DFT (PBEsol) run on NiO (space group R-3m), +2.4% biaxial strain in the (11-20) plane, other dimensions held (remark: doubtful) finished: energy relative to the unstrained structure = 14.07 meV/atom
DFT (PBEsol) run on beta-AgBiSe2, uniaxial strain ∥ [11-20]: +3.6% finished: energy relative to the unstrained structure = 5.582 meV/atom, uniaxial stress σ (positive in tension) = 2.103 GPa
DFT (PBEsol) run on hexagonal LiO, +1.6% axial strain along [11-20] at fixed cross-section finished: energy relative to the unstrained structure = 1.052 meV/atom, uniaxial stress σ (positive in tension) = 2.521 GPa
CHGNet 0.3.0 (machine-learned potential) run on Si2CGe (space group Cm), +1% biaxial strain in the (010) plane (remark: doubtful: it relaxed to a cell whose proportions differ from the given one's by over 8%) finished: energy relative to the unstrained structure = 2.120 meV/atom, direction-averaged in-plane stress σip (positive for tension) = 2.245 GPa
DFT (PBE) run on La1 Lu1 O6 Y2 (space group #156), +4.5% axial strain along [0001] at fixed cross-section (remark: doubtful) finished: energy relative to the unstrained structure = 12.92 meV/atom
rigid-ion Morse (force field) run on BaZnO2 (space group P3121), +0.75% biaxial strain in the (0001) plane finished: energy relative to the unstrained structure = 0.661 meV/atom, direction-averaged in-plane stress σip (positive for tension) = 0.842 GPa
CHGNet 0.3.0 (machine-learned potential) run on Co6 Ge3 Si3 Ti1 (space group #156), (0001) in-plane biaxial strain of -2% finished: energy relative to the unstrained structure = 6.760 meV/atom, direction-averaged in-plane stress σip (positive for tension) = -4.490 GPa
Stillinger-Weber (force field) run on Cd2 Hg2 Te5 Zn1 (space group #160), (0001) in-plane biaxial strain of -0.75% finished: energy relative to the unstrained structure = 0.927 meV/atom, direction-averaged in-plane stress σip (positive for tension) = -0.617 GPa
PET-OMAD-S (machine-learned potential) run on C1 Ge2 Si2 Sn1 (space group #44), uniaxial strain ∥ [010]: +1.6% finished: energy relative to the unstrained structure = 2.139 meV/atom, uniaxial stress σ (positive in tension) = 2.281 GPa
GFN1-xTB (tight binding) run on Ag1 Br4 Cu3 (space group #215), (001) in-plane biaxial strain of -2% finished: energy relative to the unstrained structure = 2.024 meV/atom, direction-averaged in-plane stress σip (positive for tension) = -0.619 GPa
PET-OMAD-S (machine-learned potential) run on Cr1 Sb5 Zr10 (space group #97), uniaxial strain ∥ [110]: -1% finished: energy relative to the unstrained structure = 1.141 meV/atom, uniaxial stress σ (positive in tension) = -1.783 GPa
DFT (PBEsol) run on rock-salt PbS, +3% axial strain along [110] at fixed cross-section finished: energy relative to the unstrained structure = 6.658 meV/atom, uniaxial stress σ (positive in tension) = 2.791 GPa